Computed values

We ran DFT (r2SCAN) on tetragonal K2CdZrO4 (space group I-4) and found that its E_form is -2.26 eV/atom.
We ran DFT (PBEsol) on tetragonal Li2MgZnAs2 (space group P-4m2) and found that its Debye temperature Θ_D from the average sound velocity is 306.5 K.